With DD-PBE0 on HSE06 geometries, we obtain for Pt on Si's site next to interstitial F in diamond cubic Si (space group Fd-3m) (charge 0, spin 1/2, about Cs symmetry, nucleus: Pt with 4 Si at 2.25 to 2.35 Å, part of the defect and with the most spin) (remark: transition-metal guests' couplings missed their lab check; sensitive to the k-mesh; the orbital term is left out, and may be large) a b(¹⁹⁵Pt) (A_∥ = a_iso + 2b) of 251 MHz.

Calculations on a Pt-for-Si substitution in beta-silicon nitride (charge -1, spin 1/2, about C1 symmetry, nucleus: Pt with 4 N at 1.97 to 2.12 Å, part of the defect and with the most spin) with DFT-HSE06 (remark: transition-metal guests' couplings missed their lab check; the orbital term is left out, and may be large) yield a b(¹⁹⁵Pt) (A_∥ = a_iso + 2b) of 304 MHz.

Calculations on a Pt-for-Ga substitution in IGZO (InGaZnO4) (space group P2/m) (Ga and Zn ordered in rows, charge +2, spin 1/2, about C1 symmetry, nucleus: Pt with 5 O at 1.85 to 2.03 Å, part of the defect and with the most spin) with r²SCAN on HSE06 geometries (remark: transition-metal guests' couplings missed their lab check; the orbital term is left out, and may be large; in a test radical the isotropic part was over 25% off the all-electron value) yield a b(¹⁹⁵Pt) (A_∥ = a_iso + 2b) of -212 MHz.